Ca3Ir2Zn3 (Cmcm), (001) face, slab thickness = 7.4 Å
functional: HSE06
work function: 3.77 eV

K2NaCdF6 (I4/m), (100) surface, 6.0 Å film
functional: HISS
work function: 9.33 eV

TiPtCuAl (F-43m), (110) face, slab thickness = 6.5 Å
functional: r²SCAN
work function: 4.47 eV

MgScPt (P-62m), (10-10) face, slab thickness = 18.4 Å
functional: PBEsol
work function: 3.51 eV

1T-PtSe2 (P-3m1), atomically thin sheet, 4-layer-thick film
functional: r²SCAN
remark: doubtful
work function: 4.89 eV

YScIr (P-62m), (10-10) face, slab thickness = 6.1 Å
functional: PBEsol
work function: 3.13 eV

CoTe (P4/nmm), atomically thin sheet, 2-layer-thick film
functional: r²SCAN
work function: 4.20 eV

Pd5Te (C2/m), (010) face, slab thickness = 7.9 Å
functional: MS-B86bl
work function: 4.26 eV

Rh4NiZn (C2/m), (010) face, slab thickness = 15.7 Å
functional: PBEsol
work function: 4.43 eV

Y4Ge2N (I4/mmm), (001) face, slab thickness = 22.6 Å
functional: HSE06
work function: 2.61 eV

Sc2Co2Si (C2/c), (100) face, slab thickness = 12.7 Å
functional: HSE06
work function: 3.66 eV

NbPtSi (Pnma), (001) face, slab thickness = 3.7 Å
functional: HSE06
work function: 4.26 eV

MgIr2Sn2, slab cut parallel to the (10-10) plane, roughly 12 angstroms thick, using the ordered phase's crystallographic axes
functional: PBEsol
work function: 4.67 eV

La2Ru2Al (Immm), (100) face, slab thickness = 8.0 Å
functional: rev-vdW-DF2
work function: 3.26 eV

MgInAl (P4/nmm), (100) face, slab thickness = 7.7 Å
functional: PBEsol
work function: 3.84 eV

ZrPtZn2 (F-43m), (110) face, slab thickness = 4.5 Å
functional: LDA
work function: 3.96 eV

Ca2PtAu (P21/m), (010) face, slab thickness = 6.6 Å
functional: HSE06
work function: 3.17 eV

Zr2ZnAl (I4/mmm), (100) face, slab thickness = 6.4 Å
functional: r²SCAN
work function: 3.70 eV

Tl2CdGeS4 (I-42m), (001) surface, 16.2 Å film
functional: PBEsol
work function: 5.41 eV

Zr2ZnIn (P4/mmm), (110) face, slab thickness = 4.3 Å
functional: LDA
work function: 3.45 eV

Nb6MoCr (I4/mmm), (100) face, slab thickness = 11.3 Å
functional: PBEsol
work function: 4.53 eV

Ca4S3 (R-3m), (10-11) surface, 10.2 Å film
functional: r²SCAN
work function: 3.75 eV

ScAuAg (I4mm), (110) face, slab thickness = 5.0 Å
functional: TM
work function: 4.00 eV

YRuO3 (Pnma), (100) surface, 8.7 Å film
functional: PBEsol
remark: doubtful
work function: 4.23 eV